## FeGeRh2 (I4/mmm, no. 139), magnetic ordering: 120° spiral
PBEsol results
average distance from each atom to its closest neighbor: 2.598 angstrom

## CdMgPb2S6Sn2 (C2, no. 5), with the lattice vectors of Pb2Sn2MgCdSe6
r²SCAN results
average distance from each atom to its closest neighbor: 2.758 angstrom
average of the 6 shortest interatomic distances from the S site: 2.994 angstrom

## AsBrH4 (P4/nmm, no. 129), with the lattice vectors of PH4Br
HSE06+D3 results
average distance from each atom to its closest neighbor: 1.662 angstrom
average of the 4 shortest interatomic distances from the As site: 1.497 angstrom

## Cu2HPSe4 (P1, no. 1), with the lattice vectors of Cu2HPS4
PBEsol results
average distance from each atom to its closest neighbor: 2.026 angstrom
average distance from the Se site to the atoms in its nearest-neighbour shell: 2.163 angstrom

## CCdHfZr (Amm2, no. 38), +3.38% [100]/[010] shear strain
r²SCAN results
average distance from each atom to its closest neighbor: 2.396 angstrom
smallest first-neighbour distance of zirconium: 2.243 angstrom
longest center-to-vertex distance in the Zr coordination polyhedron: 2.331 angstrom

## Co3CuNb2 (R-3m, no. 166), +2% biaxial strain in (10-10), no Poisson relaxation
r²SCAN results
average distance from each atom to its closest neighbor: 2.526 angstrom
smallest first-neighbour distance of niobium: 2.789 angstrom
longest center-to-vertex distance in the Nb coordination polyhedron: 2.962 angstrom

## L10 titanium monoaluminide, ε = +2.25% along [110], all other strain components zero
r²SCAN results
average distance from each atom to its closest neighbor: 2.841 angstrom
smallest first-neighbour distance of titanium: 2.841 angstrom
longest center-to-vertex distance in the Ti coordination polyhedron: 2.872 angstrom

## Ge3O4 (Pbam), +2.25% shear strain between [100] and [010]
r²SCAN results
average distance from each atom to its closest neighbor: 1.927 angstrom
smallest first-neighbour distance of oxygen: 1.897 angstrom
longest center-to-vertex distance in the O coordination polyhedron: 2.012 angstrom

## CoGa5Zr (P4/mmm, no. 123), with the lattice vectors of LuCoGa5
r²SCAN results
average distance from each atom to its closest neighbor: 2.576 angstrom
average of the 12 shortest interatomic distances from the Zr site: 2.918 angstrom

## Pb4ZnS3Se2 (I4mm), on the lattice of Pb4CdS3Se2
r²SCAN results
average distance from each atom to its closest neighbor: 2.661 angstrom
average of the 6 shortest interatomic distances from the Zn site: 2.809 angstrom

## MoCo3B2 (P6/mmm), on the lattice of NbCo3B2
r²SCAN results
average distance from each atom to its closest neighbor: 2.139 angstrom
average of the 20 shortest interatomic distances from the Mo site: 2.809 angstrom

## anti-Ruddlesden–Popper Bi2Ca4O, ε = +1.5% along [100], all other strain components zero
HSE06 results
average distance from each atom to its closest neighbor: 2.723 angstrom
smallest first-neighbour distance of calcium: 2.372 angstrom
longest center-to-vertex distance in the Ca coordination polyhedron: 2.697 angstrom